First-principles data

We ran r²SCAN on a neutral Zn vacancy in Ag2ZnSnTe4 in I-4 (Zn-rich) and found that its defect formation energy is 1.76 eV.